crystal & space group & system & theory & remark & result & experimental value \\
\hline
C$_{8}$H$_{7}$ClO$_{2}$Ru & #2 & +2% biaxial strain in the (001) plane & PET-MAD-S 1.6+D3(BJ) (machine-learned potential) & - & cell volume per atom 11.8 Å³/atom & - \\
Hg2SnSiAs4 & Ama2 & - & HSE & - & calculated electronic band gap 0.00 eV & - \\
FePd$_{8}$Cu$_{2}$ & #12 & +2% biaxial strain in the (001) plane & MACE-MPA-0 (machine-learned potential) & - & cell volume per atom 15.0 Å³/atom & - \\
Ba$_{2}$ZnSn & #44 & - & HSE & - & cell volume per atom 34.5 Å³/atom & - \\
Mo$_{3}$VS$_{8}$ & #187 & at 3 GPa & rev-vdW-DF2+SOC & - & calculated electronic band gap 0.00 eV & - \\
Ru$_{3}$CoNiAl$_{5}$ & #99 & at 8 GPa & r²SCAN & - & change in cell volume -3.581 % & - \\
HfPd & #129 & +3% biaxial strain in the (110) plane, other dimensions held & PET-OMat-S (machine-learned potential) & - & strain-induced change in total energy 29.00 meV atom⁻¹; mean in-plane stress (negative in compression) 7.836 GPa & - \\
LaAuAg & #107 & - & MACE-MPA-0 (machine-learned potential) & - & stiffness matrix element C44 1.25 GPa; ν$_{H}$ 0.423 & - \\
ZrNi7 & P-6m2 & on the lattice of NbNi7 & r²SCAN & - & nearest-neighbor distance averaged over all atoms 2.445 Å; average distance from the Zr site to its 12 nearest neighbors 2.543 Å & - \\
Ba2FePbO6 & Fm-3m & - & HSE & not the ground state & magnetization M 0.40 μB/atom & - \\
Hf$_{2}$TiSiC$_{4}$ & #156 & P3m1 order with 30% unlike pairs & HSE & - & cell volume per atom 13.7 Å³/atom & - \\
rhombohedral antimony telluride & - & +3.6% shear strain between [11-20] and [1-100] & r2SCAN+D3(BJ) & - & strain-induced change in total energy 3.825 meV atom⁻¹; τ$_{shear}$ 1.039 GPa & - \\
GaSF & #156 & at 1 GPa & GW (G₀W₀@r2SCAN) & - & calculated electronic band gap 5.47 eV & - \\
ZrSe$_{3}$ (zirconium triselenide) & #63 & at 1 GPa & HSE06+D3(BJ) & - & calculated electronic band gap 0.90 eV & ZrSe3 (ZrSe3 type, P21/m) at ambient pressure: optical gap = 1.25 eV \\
InAl$_{4}$N$_{2}$P$_{3}$ & #160 & - & r²SCAN & - & length of lattice vector a 3.647 Å; c-axis length 44.83 Å; calculated density 3.316 g/cm^3; nearest-neighbor distance averaged over all atoms 2.108 Å & - \\
monoclinic C₁₂H₈AuN₅O₃ & C2 & +1.5% biaxial strain in the (001) plane & r2SCAN+D4+SOC & doubtful & effective mass of electrons 3.65 m₀ & - \\
ordered Cs$_{0.5}$Rb$_{1.5}$PdH$_{4}$ & #81 & - & r²SCAN & - & cell volume per atom 21.9 Å³/atom & - \\
Sc4CSb2 & I4/mmm & - & GGA-PBEsol & without LO-TO splitting & highest phonon wavenumber at q = 0 (without LO–TO splitting) 568 cm^-1 & - \\
Sr2AlNbO6 & P4/mmm & +2% uniaxial strain along [001] & SevenNet-l3i5+D3(BJ) (machine-learned potential) & - & cell volume per atom 12.4 Å³/atom & - \\
Sc$_{2}$ZnGeO$_{5}$ & #156 & - & revTPSS & doubtful: it includes the strain energy of another functional's geometry & E$_{f}$ -2.30 eV atom⁻¹ & - \\
Cu$_{2}$SrSnSe$_{4}$ & #121 & at 2 GPa & TPSSh & - & calculated electronic band gap 0.27 eV & - \\
stannite Cu$_{2}$ZnSiTe$_{4}$ & - & -3% biaxial strain in the (110) plane & r²SCAN & - & strain-induced change in total energy 17.18 meV atom⁻¹; mean in-plane stress (negative in compression) -3.441 GPa & - \\
YInN$_{2}$ & #12 & - & HSE & - & calculated direct gap E$_{g}$,dir 2.438 eV & - \\
Ta2RuGe2 & P4/mbm & - & PET-OMat-S (machine-learned potential) & - & softest optical mode frequency at q = 0 (negative if unstable) 62.67 cm^-1 & - \\
AgBC4N4 & P-43m & - & GGA-PBEsol & doubtful & harmonic average of the effective mass of holes over crystal directions 3.954 m₀; speed of sound (shear waves, polycrystal) 1.462 km s⁻¹; Debye temperature derived from elastic moduli 188.0 K & - \\
Y$_{2}$CoNi$_{4}$Si$_{3}$ & #115 & - & PET-OMat-S (machine-learned potential) & - & E$_{f}$ -0.69 eV atom⁻¹ & - \\
HfFeSb & #186 & - & TM & - & E$_{f}$ -0.42 eV atom⁻¹ & - \\
RaNiCl6 & R-3m & on the lattice of RaPdCl6 & r²SCAN & - & nearest-neighbor distance averaged over all atoms 2.376 Å; average distance from the Ni site to its 6 nearest neighbors 2.242 Å & - \\
Pd$_{6}$CuAuIn$_{2}$ & #2 & +0.8% biaxial strain in the (001) plane & HSE & - & N(E) within ~0.4 eV of E$_{F}$ 0.278 states/eV per atom; strain-induced change in total energy 1.683 meV atom⁻¹; mean in-plane stress (negative in compression) 2.011 GPa & - \\
IrPd$_{2}$NiSi$_{4}$ & #6 & - & N12-SX & - & N(E) within ~0.2 eV of E$_{F}$ 0.167 states/eV per atom & - \\
YOBr & P4/nmm & - & r2SCAN+D3(BJ) & - & cell volume per atom 20.1 Å³/atom & - \\
Hg2ZnS2Se & I4mm & on the lattice of Cd2ZnS2Se & r²SCAN & - & nearest-neighbor distance averaged over all atoms 2.555 Å; average distance from the Hg site to its 6 nearest neighbors 2.747 Å & - \\